Computed values

r2SCAN on HSE06 geometries predicts that a vacancy of O next to a vacancy of O in monoclinic HfO2 (P21/c) (charge -1, spin 1/2, on the O site with 4 Hf at a mean 2.20 Å and the O site with 4 Hf at a mean 2.20 Å, about Ci symmetry, nucleus: Hf with 7 O at 2.04 to 2.24 Å, 4.05 Å from the atom with the most spin, mean of 2 alike) has a Voronoi atomic spin population ρ of 0.002 electrons. r2SCAN+rVV10+SOC predicts that Te_i (intralayer) in free-standing monolayer 2H-MoTe2 (remark: such values missed their lab check) has a (+1/+2) double donor level above the valence band of -0.38 eV, a (+1/+2) double donor level below the conduction band of 1.42 eV and a (+2/+1) charge transition level relative to the vacuum level of -5.33 eV. LDA gives perovskite CaTiO3 ((001) film at +2% biaxial strain, space group Pmn21, pseudocubic axes a ≤ b) (remark: not checked against measurements) a unit-cell dimension a of 3.842 Å, a b of 3.842 Å, a lattice parameter c of 3.715 Å, a V_cell/Z of 54.85 Å³ and an average cation–anion–cation bond angle between linked octahedra of 153.3 °. r2SCAN predicts that polar orthorhombic (Pca21) ZrO2 with La on 12.5% of the cation sites and compensating vacancies on 3.12% of the O sites (stress-free, one Zr28La4O62 SQS, monodomain, 1 = long axis, 3 = polarization direction with fluorite as the nonpolar reference) (remark: not checked against measurements; the polar phase is strongly distorted) has a piezoelectric constant e31 of -0.54 C/m2, a piezoelectric constant e32 of -0.78 C/m2, a piezoelectric constant e15 of 0.04 C/m2 and a piezoelectric constant e24 of 0.70 C/m2. PBEsol + transition-state theory with r2SCAN vibrations gives a lanthanum vacancy defect in Al2La (Fd-3m, no. 227) (remark: the same calculation in r2SCAN missed its lab check on diffusion in compounds) a lg D of the migrating defect, D in cm² s⁻¹, 300 °C of -9.0. HSE06 predicts that F_i migration in cubic boron arsenide (F-43m, no. 216) (path: the lowest for long-range travel, charge -1) (remark: not checked against measurements) has a migration energy of 0.90 eV. RPBE//rev-vdW-DF2 predicts that F* on Si-terminated tetragonal MoSi2(112) with additional Si preadsorbed at a coverage of 16.9 nm⁻² (cell cross-section 1.24 nm^2) (remark: the same calculation in rev-vdW-DF2 missed its lab check on clean surfaces; the surface itself rearranges; the layer rearranges into a lower form than its reference; the layer has a lower arrangement that the search missed) has an adsorption energy, with more negative values meaning stronger binding of -5.25 eV and a ΔE_ads relative to the clean surface (positive = weaker adsorption) of -0.03 eV. r2SCAN gives the bound O–vacancy pair, with the vacancy on the W site, in tungsten carbide (P-6m2, no. 187) (O next to 5 W and 1 C, host C displaced off the lattice sites, including the vacancy's formation, O taken from H2O with release of H2, removed W referred to the pure element) (remark: not checked against measurements) a solution energy without ZPE correction of 6.64 eV and a heat of solution with zero-point correction of 6.42 eV. r2SCAN+rVV10 gives a free-standing (101) slab of polar orthorhombic (Pca21) Hf0.5Zr0.5O2 with 8 cation layers (polar axis c, Hf and Zr in alternate planes, at -1.5% biaxial strain, bare, faces named by its polarization as cut) (remark: not checked against measurements; the film left that phase as it relaxed, and what it became depends on the search) a surface excess energy per unit area, averaged over both sides and referenced to the equally strained crystal of 2.204 J/m², an energy above the unstrained bulk P21/c phase of 671.8 meV per cation and a vacuum level step across the film (positive-polarization side minus negative-polarization side) of 0.19 eV. optB88-vdW//rev-vdW-DF2 predicts that the dissociation step *Ti(NH2)Br3 → *TiBr3 + *NH2 on the (100) facet of TiN terminated by both N and Ti (remark: the same calculation in rev-vdW-DF2 missed its lab check) has an activation barrier relative to the adsorbed reactant of 1.70 eV. r2SCAN-D4//ωB97X-D3(BJ) gives the gas-phase dissociative electron attachment e⁻ + BBr2 → BBr⁻ + Br (remark: not checked against measurements) a reaction threshold energy from thermochemistry at 0 K of 2.79 eV. rev-vdW-DF2 gives Hf(NH2)Cl3* → Hf(NH)Cl3* + H* on Hf/N-terminated HfN(100) (remark: this method puts whole depositions too far uphill; the program warned about an electronic state) a ΔE_r (each adsorbed species calculated separately) of -0.23 eV.